crystal & symmetry & method & remark & result \\
\hline
Li$_2$BaPb & Pmmn, #59 & r2SCAN+rVV10 & - & density 5.19 g/cm³; energy above the lowest-energy combination of other phases -32 meV atom⁻¹; E$_{coh}$ 2.67 eV per atom; DOS at E$_F$ 0.08 per eV per atom \\
LiCuS4 & P21/c & r²SCAN & - & minimum principal-axis plasma energy ħω_p,min 3.13 eV; flat-surface solar absorptance 56 %; plasmonic FOM (−Re ε/Im ε) at 633 nm 0.19; reflectivity at 633 nm 23 %; luminous transmittance in daylight (10 nm film) 85 %; reflectance difference between polarizations at 633 nm 18 points \\
Ti2ReC & I4mm & r²SCAN & - & formation energy -0.56 eV per atom \\
LaSeBr & Pca2$_1$, #29 & HSE06 & - & calculated smallest direct gap 3.14 eV \\
CsNaBaH$_4$ & I4mm, #107 & r²SCAN & - & density 3.51 g/cm³; energy above the lowest-energy combination of other phases 12 meV atom⁻¹; E$_{coh}$ 2.30 eV per atom \\
LuScW$_2$N$_6$ & Cm, #8 & r2SCAN+rVV10 & - & density 9.86 g/cm³; energy above the lowest-energy combination of other phases 21 meV atom⁻¹; E$_{coh}$ 6.64 eV per atom \\
PbHgO$_2$ & R-3m, #166 & r²SCAN & - & atomic volume 20.7 Å3/atom \\
LaBi3O4S2 & P21 & r²SCAN & - & formation energy -1.64 eV per atom \\
Bi$_2$ZrB$_2$O$_8$ & R-3m, #166 & r2SCAN+rVV10 & - & frequency of the lowest Γ-point optical mode -234 cm⁻¹; max. Gamma-point phonon frequency (incl. LO/TO splitting) 1090 cm⁻¹ \\
Ag$_2$SrSnS$_4$ & I222, #23 & r²SCAN & - & m*$_{DOS}$,e 0.323 mₑ; electron effective mass in the lightest direction 0.224 mₑ; maximum directional electron effective mass 0.485 mₑ; energy of the next band above the CBM at the same k-point, relative to the CBM 1.61 eV; density of states effective mass of holes m$_{dh}$ 0.49 mₑ; minimum eigenvalue of the hole effective-mass tensor 0.342 mₑ \\
Zn$_4$TeCl$_6$ & F-43m, #216 & r2SCAN+rVV10 & - & magnetic moment 0.00 μB per atom \\
Tl2PtHfS4 & I4/mcm & PBE, averaged at 300 K & - & average effective mass of holes 0.91 mₑ \\
CaCl$_2$ & Pa-3, #205 & r²SCAN & without LO-TO splitting & highest-frequency Γ mode without LO–TO splitting 238 cm⁻¹ \\
BaYAgS$_3$ & C2/m, #12 & r²SCAN & - & magnetic moment 0.00 μB per atom \\
CaGeI$_4$ & P2$_1$/m, #11 & r2SCAN+rVV10, averaged at 300 K & - & average effective mass of holes 2.53 mₑ \\
CaSnF$_6$ & R-3, #148 & r2SCAN+rVV10 & - & calculated band gap E$_g$ 6.59 eV \\
BaZn$_2$Cl$_6$ & P2, #3 & r2SCAN+rVV10 & - & frequency of the lowest Γ-point optical mode 60 cm⁻¹; max. Gamma-point phonon frequency (incl. LO/TO splitting) 335 cm⁻¹; mean wavenumber of the polar vibrational modes 104 cm⁻¹ \\
TlAg$_2$GaTe$_4$ & I-4, #82 & r2SCAN with spin-orbit coupling & - & signed inversion gap at the r2SCAN level (positive if normal, negative if inverted) 0.01 eV \\
KGeIF$_2$ & P2$_1$/m, #11 & r²SCAN & - & magnetic moment 0.00 μB per atom \\
Mg$_4$HfAl$_3$B$_4$ & P3m1, #156 & r2SCAN, for the best-conducting or the mean polarisation & - & first plasmon energy E$_p$ (best-conducting or mean polarisation) 7.41 eV \\
NaSnF3 & P63mc & r²SCAN & - & high-frequency dielectric constant 2.38; frequency of the lowest Γ-point optical mode 71 cm⁻¹; max. Gamma-point phonon frequency (incl. LO/TO splitting) 522 cm⁻¹; mean wavenumber of the polar vibrational modes 198 cm⁻¹ \\
Pd$_2$TiTe$_2$ & I-42d, #122 & PBEsol & - & atomic volume 22.8 Å3/atom \\
HfGeTe4 & Cmc21 & r2SCAN+rVV10 & - & hole effective mass along the lightest in-plane direction 0.29 mₑ; in-plane m*$_h$,max/m*$_h$,min 3.0 \\
YAuO$_2$ & P6$_3$/mmc, #194 & HSE06 & - & calculated band gap E$_g$ 3.64 eV \\